Calculated properties

With r²SCAN-D4//ωB97X-D3(BJ), we obtain for the gas-phase ion-pair formation e⁻ + WHCl3 → WHCl2⁺ + Cl⁻ + e⁻ (remark: not checked against measurements) a thermochemical threshold energy at 0 K of 8.87 eV.
With HSE06 + Boltzmann transport with a constant mean free path, we obtain for B2 MgTl (Pm-3m) (r2SCAN structure) (remark: the same calculation in r2SCAN missed its lab check) an apparent carrier density from the size of the mean Hall coefficient at 295 K of 9.79 ×10²² cm⁻³ and a Hall mobility at 295 K per nm of mean free path of 0.739 cm²/(V s).
With PBE0-D3(BJ)//ωB97X-D3(BJ), we obtain for the gas-phase dissociative electron attachment e⁻ + NbFCl4 → NbCl4⁻ + F (remark: not checked against measurements) a thermochemical threshold energy at 0 K of 1.86 eV.
Calculations on H interstitial near SiO2 on both polar faces of GaN (N-face (000-1) GaN/amorphous SiO2 interface 2, 3.6 Å on the a-SiO2 side, bonded to 1 O in charge state +1, to 1 Ga in charge state -1) with hybrid DFT (HSE06) (remark: one site in one model) yield a net spin moment (charge state +1) of 0.00 μB, a length of the H atom's shortest bond, to O (charge state +1) of 0.981 Å and an intrinsic atomic orbital (IAO) charge of the H atom (charge state +1) of 0.41 e.
Calculations on an In atom (bonded to 6 O at 2.14 to 2.34 Å) in a-InGaZnO4 at a low density of 5.53 g/cm³ (no defects, quench #1) with LAK on r²SCAN geometries (remark: such values missed their lab check, which had only other elements; a learned potential made the glass) yield a quadrupole coupling C_Q of ¹¹⁵In of -150 MHz.
Calculations on an O atom (bonded to 2 In and 1 Ga at 1.86 to 2.24 Å) in In-Ga-O in the amorphous phase (In:Ga at. ratio 1:1) (no defects, quench #3) with HSE06 on r²SCAN geometries (remark: such values missed their lab check; a learned potential made the glass) yield a quadrupole coupling C_Q of ¹⁷O of 5.83 MHz.
With PBEsol (partly with r²SCAN force constants) + T-matrix and Boltzmann transport, we obtain for an interstitial manganese atom in 4H-SiC (4H structure, charge state +1, defect density 1e20 cm^-3, orientationally averaged, electron-phonon scattering not included) (remark: the same calculation in r2SCAN missed its lab check on dopants that give free carriers; the defect's scattering is probably a little low) a reduction of the lattice thermal conductivity at 300 K of 50 % and an added thermal resistivity at 300 K of 2.4 m K/kW.
Calculations on the sublimation Rh2(C3H3N2)2(CO)4(s) → Rh2(C3H3N2)2(CO)4(g) (C3H3N2 has SMILES c1cn[n-]c1) (orthorhombic molecular crystal, Pnma (No. 62), Z = 4) with rev-vdW-DF2 (remark: this method missed its lab check on differences between like compounds; this functional's sublimation energies depend on the pseudopotentials) yield a static sublimation energy (no vibrations) of 105.4 kJ/mol, a sublimation enthalpy at 298 K (estimated as the static energy minus 2RT) of 100.4 kJ/mol, an energy to separate the crystal into unrelaxed molecules of 108.8 kJ/mol and an energy change of a free molecule on relaxing from its shape in the crystal of -3.4 kJ/mol.
Calculations on a 6-atom Cu cluster on α-cristobalite SiO2(101) with 4.9 Si-CH3 per nm² (unreacted with the surface) with rev-vdW-DF2 (remark: the same calculation in r2SCAN+rVV10 missed its lab check; a lower flat form between the capping groups may have been missed) yield an energy of the heaped or upright form less the flat-lying form of -0.26 eV.
Calculations on the gas-phase dissociative ionization e⁻ + GaMeBr2 → GaBr2 + CH3⁺ + 2 e⁻ with ωB97M-V//ωB97X-D3(BJ) (remark: not checked against measurements) yield a thermochemical threshold energy at 0 K of 12.84 eV.
Calculations on an inhibitor layer of (3-aminopropyl)triethoxysilane (bound by APTES → SiC7H18NO2* + C2H5O*) on bare W(110) (1.48 nm² cell) with RPBE//r²SCAN+rVV10 (remark: r2SCAN+rVV10 missed its lab check on layers' densities and losses) yield a saturation coverage (until sites run out or further molecules gain over 2.2 eV less than the first) of 0.7 molecules per nm².
Calculations on layered hexagonal AlN (constrained planar) with 16.7% of the cations replaced by B in complete columns along the c axis (supercell of Al40B8N48, σ_ij = 0 for all components) with HSE06 on r²SCAN+rVV10 geometries (remark: not checked against measurements) yield a highest filled level relative to the wurtzite phase's (aligned at the anions) of 2.15 eV and a lowest empty level relative to the wurtzite phase's (aligned at the anions) of -0.18 eV.
With r²SCAN-D4//PBE0-D3(BJ), we obtain for the gas-phase reaction MoBr3 → MoBr2 + Br (remark: not checked against measurements) a reaction enthalpy at 298 K of 331.1 kJ/mol.
Calculations on a native oxygen interstitial neighboring an interstitial hydrogen atom in monoclinic HfO2 (charge 0, spin 1/2, about C1 symmetry, nucleus: O with 1 H at 0.97 Å and 3 Hf at 2.26 to 2.38 Å, part of the defect, 2.02 Å from the atom with the most spin) with hybrid DFT (HSE06) (remark: this charge is never the stable one) yield a principal ¹⁷O hyperfine value (smallest in size) of -32.8 MHz, a principal ¹⁷O hyperfine value (middle in size) of -34.1 MHz, a principal ¹⁷O hyperfine value (largest in size) of -166 MHz and a core-polarization part of the isotropic ¹⁷O hyperfine coupling of 36.9 MHz.
With transition-state theory on RPBE with PBEsol's prefactor, we obtain for a single adsorbed Cu atom on Cu(100) surface-alloyed with Co to 25% of the top layer (remark: not checked against measurements; the added element's arrangement is assumed; the prefactor is assumed, and may be tenfold off) a rate per path of exchange with a surface atom (25 °C) of 3.6 s⁻¹, a rate per path of exchange with a surface atom (100 °C) of 930 s⁻¹, a rate per path of exchange with a surface atom (250 °C) of 530000 s⁻¹ and a rate per path of exchange with a surface atom (400 °C) of 1.8e+07 s⁻¹.
Calculations on loss of N(CH3)3 from surface-bound AlH(N(CH3)3), giving AlH* + N(CH3)3*, on Al/Co-terminated CoAl(110) with harmonic transition-state theory on rev-vdW-DF2 (remark: this method missed its lab check on barriers; further bonds break past the saddle) yield a log10 of the forward rate constant in s⁻¹ (200 °C) of 2.3, a log10 of the forward rate constant in s⁻¹ (300 °C) of 4.4, a log10 of the forward rate constant in s⁻¹ (400 °C) of 6.0 and a log10 of the backward rate constant in s⁻¹ (300 °C, per site at unit coverages) of 8.9.
With RPBE//rev-vdW-DF2, we obtain for CH2CC* + O* -> CHCC* + OH* on Mo (110) (remark: not checked against measurements) a reaction energy (each species adsorbed separately) of 0.87 eV.
Calculations on B solute at the Σ9(114)[1-10] STGB in fcc Rh (1 solute atom per 1.23 nm²) with DFT-PBEsol (remark: the same calculation in r2SCAN missed its lab check) yield a segregation energy from an interstitial site in bulk Rh (negative if bound) (most stable site) of -0.65 eV.
Calculations on a substitutional ruthenium impurity in alpha-Ta with DFT (r2SCAN) (remark: the same calculation in PBEsol missed its lab check) yield an isotropic principal value of the elastic dipole (positive if it expands the crystal) of -7.0 eV.
Calculations on the reaction Ru(tmm)(CO)3 → Ru(tmm)(CO)2* + CO (Ru(tmm)(CO)3 = tricarbonyl(trimethylenemethane)ruthenium) at a full inhibitor layer of bis(dimethylamino)dimethylsilane (bound by SiMe2(NMe2)2 + H* → SiC4H12N* + C2H7N; 3.1 per nm²), less one molecule per cell, on amorphous Ta2O5 with 4.7 OH/nm² (cell footprint 1.27 nm²) with HSE06-D3(BJ)//r²SCAN+rVV10 (remark: not checked against measurements; one patch of a glass that a learned potential made; other bonds change too; the slab has a lower form) yield a transition-state energy (relative to the separated reactants) of 1.33 eV, an activation barrier (from the adsorbed state) of 1.89 eV, a shift of the transition-state energy by the inhibitor (inhibited less uninhibited surface, each at its best site) of 0.68 eV, a reaction energy (from the separated reactants to the adsorbed products) of 1.02 eV and a reaction energy (from the separated reactants to the separated products) of 1.14 eV.
Calculations on an unsupported Ø 0.44 nm nanowire with [100] axial orientation, made of orthorhombic iridium silicide IrSi (Pnma) (Ir3Si3 per period, 6 atoms in total) with DFT (r2SCAN) (remark: not checked against measurements; partly reconstructed from the ideal cut; magnetic here, unlike the bulk, perhaps spuriously) yield an excess energy over the bulk crystal (0 K) of 1.872 eV/atom and an excess energy per nominal surface area (0 K) of 2.34 J/m².
With r²SCAN-D4//ωB97X-D3(BJ), we obtain for H-atom loss on electron ionization of gaseous SbHCl2 (products: SbCl2⁺ + H + 2 e⁻) (remark: not checked against measurements) a thermochemical threshold energy at 0 K of 10.85 eV.
Calculations on an interstitial boron atom in bixbyite In2O3 (in the q = +3 charge state) with DFT-PBEsol yield a distance from B to In (the 2nd nearest In) of 2.71 Å and a stretching force constant between B and In (the 2nd nearest In) of 4.6 eV/Å².
Calculations on Be on Ga's site at the Ga core of the 30° Shockley partial in GaAs (F-43m) (Burgers vector 1/6⟨112⟩, line along ⟨110⟩, glide plane (111), core structure: glide set, with its core atoms paired along the line, one defect per 16.0 Å of line) with HSE06 on r²SCAN geometries (remark: the same calculation in r2SCAN missed its lab check in Si; includes the potential of a charged line, which depends on the cell) yield a binding energy to the dislocation (positive if they attract, Fermi level at mid-gap, charge +1 at the core and -1 in the bulk) of 0.20 eV and a binding energy to the dislocation (positive if they attract, charge -1) of -0.10 eV.